DFT results

Formula  Space group  Case  Method  Result
MgZn2S3  P3m1  +0.5% biaxial strain in the (0001) plane  GLLB-SC  computed smallest valence-to-conduction band gap at the same k-point 3.987 eV
BeZnTe2  R3m  (0001) in-plane biaxial strain of +2.4%  GGA-PBEsol  strain energy per atom 9.287 meV per atom; average in-plane stress (tensile positive) 2.578 GPa